| compound | space group | case | functional | remark | average v_F [10⁵ m/s] |
|---|---|---|---|---|---|
| MgPd2Al intermetallic | Fm-3m, cubic | - | DFT (LDA) | doubtful | 9.146 |
| RhPdZn2 intermetallic | P4/mmm, tetragonal | - | DFT-PBEsol | doubtful | 7.645 |
| ScNb2Si | P4/mmm | on the lattice of ScNb2Al | DFT-r2SCAN | doubtful | 2.986 |
| ZnAgAl2 intermetallic | P4/mmm, tetragonal | - | DFT-r2SCAN | doubtful | 11.23 |